| Formula | System | Method | Remark | In-N distance at the transition state (a bond that the reaction forms) [Å] | C-H distance at the transition state (a bond that the reaction forms) [Å] | In-C distance at the transition state (a bond that the reaction breaks) [Å] | N-H distance at the transition state (a bond that the reaction breaks) [Å] | Lower bound on the transition state's imaginary frequency [cm-1] |
|---|---|---|---|---|---|---|---|---|
| otherwise clean AlN(10-10) | reaction In(CH3)3(g) + NH2* → NH(In(CH3)2)* + CH4(g) (exchange with a surface group; the two bonds swap partners) at a surface Al atom, a neighbouring N bears H, 1.23 nm² cell | r2SCAN+rVV10 | the reference surface relaxed to a lower form; the surface rearranged as it relaxed | 3.12 | 1.30 | 2.52 | 1.52 | 1032 |